DFT results

[HSE06 ΔSCF on r2SCAN+rVV10 geometries] hydroxylated anatase TiO2(001) at a terminal OH coverage of 4.7 nm⁻², C atom (in C6H6N; bonded to H and 2 C; one of 5 alike) of the adsorbed product of the step OH* + aniline → NHPh* + H2O, surface concentration Γ = 0.78 nm⁻² (remark: not checked against measurements; the real surface's full reconstruction is left out; the product may have lower forms): core-level C 1s binding-energy shift (relative to C bonded to H and 2 C in gaseous aniline, C-C 1.39 to 1.40 Å) = -0.60 eV
[PBEsol ΔSCF on r2SCAN+rVV10 geometries] amorphous SiO2 with 4.1 OH groups/nm², C atom (bonded to H and 2 C; one of 4 alike) of intact adsorbed MgCp2, surface concentration Γ = 0.69 nm⁻² (remark: not checked against measurements; one small patch, and a learned potential made the glass; the surface is metastable, as it has a lower form; partly dissociated, with a bond stretched by over 18%): chemical shift of the C 1s binding energy against C with H, 2 C and Mg neighbours in magnesocene vapour = -0.92 eV
[PBEsol ΔSCF on r2SCAN+rVV10 geometries] hydrogen-terminated silicon (110) with one hydrogen atom on each outermost silicon atom, C atom (in C5H3F6O2; bonded to 2 C and O) of reacted hexafluoroacetylacetone (enol) (turned into C5H3F6O2 (with H from the slab, on Si)), surface concentration Γ = 0.80 nm⁻² (remark: not checked against measurements; other products may be lower; less sure, as electrons probably drifted into a level that the hole pulls down): C 1s core-level shift vs. gas-phase hexafluoroacetylacetone (reference C bonded to O and 2 C, 1.31, 1.36 and 1.52 Å from its non-H neighbours) = -2.51 eV
[PBEsol ΔSCF on HSE06 geometries] 4H-SiC with a nitrided SiO2 dielectric on its polar faces, C atom (bonded to 1 H at 1.09 Å and 3 Si at 1.99 to 2.02 Å; 2.9 Å from the defect's centre; 0.9 Å into the amorphous SiO2 from the interface at the Si face (0001) of 4H-SiC) at interstitial H (charge -1; 0.7 Å into the amorphous SiO2 from the interface at the Si face (0001) of 4H-SiC) in a stack (remark: atoms' shifts narrowly missed their lab check; one small model of the interface; includes this model's interface dipole): ΔE_B(C 1s) relative to the mean E_B inside the 4H-SiC without the defect = -0.70 eV, initial-state C 1s CLS vs. the mean line of the defect-free 4H-SiC interior = -0.69 eV, final-state shift ΔE_final(C 1s) vs. the mean line inside defect-free 4H-SiC = -0.01 eV
[PBEsol ΔSCF on r2SCAN+rVV10 geometries] hydroxylated α-Al2O3(0001) surface with 15.3 bridging OH groups per nm², C atom (in C4FeO4; bonded to O and Fe; C-O 1.15 Å, C-Fe 1.79 Å; one of 2 alike) of the adsorbed product of the step Fe(CO)5 → Fe(CO)4* + CO, surface concentration Γ = 0.73 nm⁻² (remark: not checked against measurements; the product may have lower forms; less sure, as electrons probably drifted into a level that the hole pulls down): core-level C 1s binding-energy shift (relative to C bonded to O and Fe in gaseous Fe(CO)5, a mean over 5 such atoms) = -2.20 eV
[r2SCAN ΔSCF] baddeleyite (ZrO2), pair made of a C substitutional on O and a Sr substitutional on Zr (C_O–Sr_Zr), charge -2, on the O site with 4 Zr at 2.15 to 2.27 Å, atom: C with 1 O at 1.55 Å, 3 Zr at 2.09 to 2.33 Å and 1 Sr at 2.54 Å, part of the defect (remark: such values missed their lab check; less sure, as charge may have moved towards the hole): C 1s BE shift referenced to the C_i defect with charge +4 = -9.88 eV, final-state contribution to the C 1s core-level shift relative to interstitial C in charge state +4 = -1.29 eV
[r2SCAN ΔSCF on r2SCAN+rVV10 geometries] (-111)-oriented monoclinic HfO2 after surface hydroxylation (2.3 × 10¹⁴ terminal and 2.3 × 10¹⁴ bridging OH groups/cm²), C atom (in C4FeO4; bonded to O and Fe; one of 4 alike) of the adsorbed product of the step Fe(CO)5 → Fe(CO)4* + CO, surface concentration Γ = 0.76 nm⁻² (remark: not checked against measurements; the product may have lower forms; less sure, as electrons probably drifted into a level that the hole pulls down): core-level C 1s binding-energy shift (relative to C bonded to O and Fe in gaseous Fe(CO)5, a mean over 5 such atoms) = -1.79 eV, final-state (screening) part of the C 1s shift (relative to C bonded to O and Fe in gaseous Fe(CO)5, a mean over 5 such atoms) = -1.49 eV
[RPBE ΔSCF on r2SCAN+rVV10 geometries] (110) surface of molybdenum with a 2×1 superstructure of oxygen in threefold hollows at half-monolayer coverage, C atom (in C4H10N; bonded to 2 H, N and C; one of 2 alike) of reacted Hf(NEt2)4 (split into C12H30HfN3 (on O) and C4H10N (on Mo)), surface concentration Γ = 0.55 nm⁻² (remark: not checked against measurements; other products may be lower): core-level C 1s binding-energy shift (relative to C bonded to 2 H, N and C in gaseous Hf(NEt2)4, a mean over 8 such atoms, after adding the adsorbate-free surface's work function) = -0.52 eV
[HSE06 ΔSCF on r2SCAN+rVV10 geometries] clean β-Si3N4(0001) surface, C atom (in C5MoO5; bonded to O and Mo; one of 3 alike) of reacted Mo(CO)6 (split into C5MoO5 (on N and Si) and CO (on N and Si)), surface concentration Γ = 0.67 nm⁻² (remark: not checked against measurements; the surface is metastable, as it has a lower form; other products may be lower): core-level C 1s binding-energy shift relative to C bonded to O and Mo in gaseous hexacarbonylmolybdenum = -1.31 eV